Computed values

gaseous TaCl2(NH2), name: amidodichlorotantalum; ωB97M-V without VV10//ωB97X-D3(BJ) (remark: a ground state's spin is unsure; spin-contaminated); dipole moment 2.53 D
gas-phase reaction HCl + cyclo[OSiH2OSiH2OSiH2OSiH2] → HOSiH2OSiH2OSiH2OSiH2Cl, second reactant: a molecular model of a siloxane ring of four Si; surface modeled: silica; PW6B95-D3(BJ)//ωB97X-D3(BJ) (remark: not checked against measurements); reaction enthalpy at 298 K 4.2 kJ/mol
a single Co adatom on one layer of pseudomorphic Co on Cu(100); r2SCAN+rVV10 (remark: this method missed its lab check on metal adatoms; the added element's arrangement is assumed); adsorption energy from the free atom (negative if bound) -4.282 eV
dissociation of adsorbed CNH2 into adsorbed CNH and an adsorbed H atom on Si-terminated IrSi(011) (axes b < a < c); RPBE//rev-vdW-DF2; activation barrier from the adsorbed reactant 1.32 eV
rutile tin dioxide (space group P42/mnm), vacancy-Zn pair (V_O–Zn_Sn), charge 0, atom: Zn with 5 O at 1.96 to 2.10 Å, part of the defect; HSE06 ΔSCF on r2SCAN geometries (remark: such values missed their lab check, which had only other elements); core-level Zn 2p binding-energy shift (relative to Zn on Sn's site at charge -2) 1.21 eV
deposition of Mo(s) from MoBr4(g) and 4/3 SiH3CH3(g), releasing 4/3 SiBr3CH3(g) and 2 H2(g); rev-vdW-DF2 (remark: this method missed its lab check, putting depositions too far uphill); electronic reaction energy -2.50 eV; reaction free energy with each gas at 1 bar (200 °C) -2.83 eV; reaction free energy with each gas at 1 bar (300 °C) -2.88 eV; reaction free energy with each gas at 1 bar (400 °C) -2.94 eV
amorphous indium gallium zinc oxide with an atomic ratio of In:Ga:Zn = 3:1:2, Zn atom (bonded to 4 O; 3.97 Å from the defect) at an O vacancy (charge 0; the missing O was bonded to 3 In and 1 Zn; nearest metals Zn at 1.5 Å, In at 2.0 Å, In at 2.4 Å, In at 2.7 Å and In at 3.4 Å); HSE06 on r2SCAN geometries (remark: such values missed their lab check; a learned potential made the glass; includes a lasting rearrangement of the glass); quadrupole coupling C_Q of ⁶⁷Zn 24.8 MHz
IGZO (InGaZnO4) (space group P2/m), antisite Zn on the In sublattice (Zn_In), ordered cation distribution, stable (not metastable) configuration for each charge state; hybrid DFT (HSE06) (remark: not checked against measurements); relaxation volume (charge +1, Fermi level at the valence band top) -1.7 Å³; relaxation volume (charge +1, Fermi level at the conduction band bottom) 2.0 Å³
CH2NH(a) → CH2N(a) + H(a) on Al3Sc(111)-Al/Sc; harmonic transition-state theory on r2SCAN+rVV10//rev-vdW-DF2 (remark: the same calculation in rev-vdW-DF2 missed its lab check on barriers); log10 of the forward rate constant in s⁻¹ (200 °C) -1.4; log10 of the forward rate constant in s⁻¹ (300 °C) 1.2; log10 of the forward rate constant in s⁻¹ (400 °C) 3.0; log10 of the backward rate constant in s⁻¹ (300 °C, per site at unit coverages) 0.9; log10 of the reaction probability per collision from the gas (300 °C) 0.0
Mo(HI)(NH)I3 adsorbed on Mo/N-terminated β-Mo2N(001); rev-vdW-DF2 (remark: the program warned about an electronic state; some starts fell apart, so it may be short-lived); shortest bond from adsorbate Mo to surface Mo 2.66 Å; shortest bond from adsorbate I to surface Mo 2.80 Å; shortest bond from adsorbate N to surface Mo 1.97 Å; longest Mo-I bond length within the adsorbate 3.02 Å; I-H bond length within the adsorbate 1.65 Å; Mo-N bond length within the adsorbate 1.92 Å
amorphous indium gallium zinc oxide with an atomic ratio of In:Ga:Zn = 2:1:1, In atom (bonded to 6 O; 3.69 Å from the defect) at interstitial H (charge -1; as H on metal; nearest metals Ga at 1.6 Å, In at 2.1 Å, Ga at 2.9 Å, Ga at 3.3 Å and Ga at 3.7 Å); LAK on r2SCAN geometries (remark: such values missed their lab check, which had only other elements; a learned potential made the glass; usually not the lowest form at this charge; includes a lasting rearrangement of the glass; the sign means little, as η is near 1); quadrupole coupling C_Q of ¹¹⁵In 72 MHz
freestanding ZrO2 membrane with (100) faces and 2 cation layers, derived from the polar oIII polymorph (Pca2_1), polar c axis, coverage of 2 H2O per 26 Å² on each face; HSE06 on r2SCAN+rVV10 geometries (remark: not checked against measurements); energy relative to the bulk monoclinic (P21/c) phase and free H2O at 0 K 55.9 meV per cation; energy of the crystal that it was cut from relative to the bulk monoclinic (P21/c) phase 62.7 meV per cation
NH2/NH-terminated β-Si3N4(0001) (6.0 NH2 nm⁻², 6.0 NH nm⁻²), band of the rock of NH2 bonded to Si (the higher in wavenumber of 2 such; 4 modes per cell) at the reacting site after the step N-H* + MoCl5 → N-MoCl4* + HCl, computational cell 1.5 nm² in area; rev-vdW-DF2 (remark: such values missed their lab check in r2SCAN+rVV10; the product may have lower forms); harmonic wavenumber (intensity-weighted mean) 877 cm-1
gas-phase abstraction Al(CH3CH(CH3)O)(CH3)2 + CH3 → Al(CH3CH(CH2)O)(CH3)2 + CH4; transition-state theory with Eckart tunneling on ωB97M-V//ωB97X-D3(BJ); log10 of the reaction probability per collision (100 °C, high-pressure limit) -11.2; log10 of the reaction probability per collision (200 °C, high-pressure limit) -10.0; log10 of the reaction probability per collision (300 °C, high-pressure limit) -9.2; log10 of the reaction probability per collision (400 °C, high-pressure limit) -8.5
m-ZrO2(010) with TiN(001) top and bottom electrodes, Zr atom (bonded to 5 O at 1.95 to 2.23 Å and 1 N at 2.20 Å; 2.3 Å into the monoclinic ZrO2(010) from the electrode's outer plane) in a stack; LAK ΔSCF on r2SCAN geometries (remark: atoms' shifts narrowly missed their lab check; one small model of the interface; the stack has a lower, rebuilt form; the stack's own moments are left out; a final state screened by an electron from the metal, up to 1 eV under the poorly screened one; the oxide's binding energies are probably too high); difference of the Zr 3d binding energy from that of gaseous ZrF4 (the solid's counted from the Fermi level, and the gas's from the vacuum level) -9.66 eV
bare W(110), reaction [C2H3O2]* + Ru(tmm)(CO)3 → [C2H3O2]Ru(tmm)(CO)2* + CO (Ru(tmm)(CO)3 = tricarbonyl(trimethylenemethane)ruthenium) at a full inhibitor layer of acetic acid (bound by AcOH → C2H3O2* + ½ H2; 7.4 per nm²), 1.48 nm² cell, gas at 10 Pa; transition-state theory on rev-vdW-DF2//r2SCAN+rVV10 (remark: not checked against measurements; an unconfirmed saddle; with estimated vibrations); Arrhenius activation energy of the reaction from the adsorbed state (250 °C) 1.54 eV; log10 of the rate constant of the reaction from the adsorbed state in s⁻¹ (250 °C) -4.5; log10 of the reverse rate constant in s⁻¹ (250 °C) 6.2; log10 of the reaction probability per collision (250 °C) -20.2
dissociation of PbOCl2 into PbOCl and Cl in the gas phase; PBE0-D3(BJ)//ωB97X-D3(BJ) (remark: not checked against measurements); bond dissociation energy at 0 K 1.59 eV
dissociation of MoF3Cl3 into MoF2Cl3 and F in the gas phase; ωB97M-V//ωB97X-D3(BJ) (remark: not checked against measurements); bond dissociation energy at 0 K 2.77 eV
monoclinic hafnium oxide, Hg incorporated on the Hf sublattice (Hg_Hf), most stable geometry for each charge state; DFT (r2SCAN) (remark: the supercell may bias an open shell's anisotropy; not checked against measurements); lowest principal value of the elastic dipole (positive if it expands the crystal) (charge -1, Fermi level at the valence band top) 6.9 eV; middle principal value of the elastic dipole (positive if it expands the crystal) (charge -1, Fermi level at the valence band top) 12.1 eV; highest principal value of the elastic dipole (positive if it expands the crystal) (charge -1, Fermi level at the valence band top) 14.2 eV
aqueous cleavage of the Si-H bond of Si(OH)-H on an edge of a ten-atom cage cut from silicon and capped with H, as on a (100) face (a cluster model of silicon) by OH⁻, microsolvated by 3 extra waters, 1 mol/L etchant, associative route; ωB97M-V/SMD//B3LYP-D4 (remark: this method missed its lab check); Gibbs energy barrier at 25 °C (largest rise from the reactants or any minimum reached first) 65.1 kJ/mol; log10 of the Eyring rate per bond in s⁻¹ (25 °C, 1 mol/L of etchant) 1.4; log10 of the second-order Eyring rate constant per bond in L mol⁻¹ s⁻¹ (25 °C, dilute limit) 4.9
the gas-phase reaction SiCl3CH2CHCH2 → CH2CHCH2 + SiCl3; a collision-limit estimate on ωB97M-V//PBE0-D3(BJ) with Lindemann falloff (remark: not checked against measurements); log10 of an upper bound on the rate constant in s⁻¹ (300 °C, in 100 Pa of N2) -11.0
electron-impact ion-pair formation from gas-phase FeH2 giving FeH⁺ and H⁻; PBE0-D3(BJ)//ωB97X-D3(BJ) (remark: not checked against measurements); thermochemical threshold energy at 0 K 9.65 eV
aqueous conversion of [Y(C2O4)(H2O)7]⁺ (tricapped trigonal prismatic, singlet, ligand bound by 2 carboxyl O) to [Y(C2O4)(H2O)5]⁺ (capped trigonal prismatic, singlet, ligand bound by 2 carboxyl O), balanced by liquid water; ligand, in any protonation state: oxalate; LC-ωPBE-D3(BJ)/SMD//B3LYP-D4 with no outer waters (remark: not checked against measurements); standard Gibbs energy change at 25 °C -25.3 kJ/mol
Si(100)-(2×1), with one NH2 and one H on each dimer, and every NH2 on the same side of the row, Mo atom (in Cl2MoO; bonded to O and 2 Cl, and to 2 N of the surface) of reacted MoO2Cl2 (split into Cl2MoO (on N) and O (on Si)), coverage 0.85 per nm²; r2SCAN on r2SCAN+rVV10 geometries (remark: other products may be lower; less sure, as electrons probably drifted into a level that the hole pulls down); Bader charge of Mo (with the core hole, counting its charge) 1.78 e; adsorbate's gain of Bader electrons with the core hole (which overstates the charge transfer) 0.49
polar orthorhombic (Pca21) HfO2 with Sm on 18.8% of the cation sites and compensating vacancies on 4.69% of the O sites, stress-free, one quasi-random Hf26Sm6O61 cell; hybrid DFT (HSE06) (remark: not checked against measurements; the polar phase is strongly distorted); mean optical permittivity 4.29
cobalt disilicide (CoSi2) (space group Fm-3m), fluorite-type structure, in uniaxial strain normal to (100), lateral lattice held; RPBE (remark: past the first instability in r2SCAN); true tensile stress (at 45% tensile strain) 31.5 GPa; true tensile stress (at 48% tensile strain) 31.6 GPa; true tensile stress (at 51% tensile strain) 31.6 GPa; true tensile stress (at 54% tensile strain) 31.4 GPa; true tensile stress (at 57% tensile strain) 31.1 GPa; true tensile stress (at 60% tensile strain) 30.7 GPa
Ge(111)-H surface, reaction Si2H6(g) + H* → Si2H5* + H2(g) (exchange with a surface group; the molecule's Si atom gives one of its own H atoms to the leaving group, and takes the surface's) at a surface Ge atom, slab model with a 1.25 nm² lateral cell; RPBE//r2SCAN+rVV10 (remark: not checked against measurements); adsorption energy before reaction (negative if bound) 0.17 eV; reaction energy (from the separated reactants to the separated products) -0.03 eV; reaction energy (from the separated reactants to the adsorbed products, before desorption) -0.02 eV; desorption energy of the gaseous product -0.01 eV
first transition state in the aqueous oxidation of the Si-Ge bond of Si(OH)3-GeH3 (a cluster model of SiGe) by H2O2, 3 further explicit waters, etchant at 1 mol/L, multistep oxidation; at this point: Si-O forms and H transfer; ωB97M-V/SMD//B3LYP-D4; Si-Ge Wiberg bond order (bond to the leaving group) 0.85; intrinsic atomic orbital charge on the central Si 1.54 e; intrinsic atomic orbital charge on the leaving Ge 0.12 e; Si-O Wiberg bond order (forming bond) 0.35
oxidative addition reaction IrH(CO)3 + H2O → IrH2(OH)(CO)3 in the gas phase; ωB97X-D3(BJ); Hirshfeld charge on the Ir in the first reactant -0.10 e; O-H distance (reacting bond in the second reactant) 0.96 Å; O-H Mayer bond order (reacting bond in the second reactant) 1.00; Hirshfeld charge on the O in the second reactant -0.33 e
amorphous indium gallium zinc oxide with an atomic ratio of In:Ga:Zn = 1:3:6, Zn atom (bonded to 4 O at 1.97 to 1.99 Å), undefected host, quenched structure no. 4; DFT (r2SCAN) (remark: such values missed their lab check; a learned potential made the glass); quadrupole coupling C_Q of ⁶⁷Zn -9.6 MHz; field-gradient asymmetry η 0.29
rhodium (Rh) (space group Fm-3m), Ni_Rh at the 60° 1/2⟨110⟩ dislocation, 1/2⟨110⟩(111) slip system, dislocation line along ⟨110⟩, one defect every 8.0 Å along the dislocation; DFT (PBEsol); distance from Ni to its nearest atom (in the bulk) 2.65 Å; Löwdin charge of Ni (in the bulk) 0.41 e
amorphous Al2O3 with 7.2×10¹⁴ OH/cm², MoCl5 adsorbed on a full inhibitor layer of benzenethiol (bound by PhSH + OH* → C6H5S* + H2O; 2.7 per nm²), 1.11 nm² slab cell, gas phase at 10 Pa; transition-state theory on optB88-vdW//r2SCAN+rVV10 (remark: not checked against measurements; one patch of a glass that a learned potential made; the slab has a lower form; with estimated vibrations); log10 of the equilibrium fractional coverage by the intact molecule, ignoring reactions (400 °C) -2.7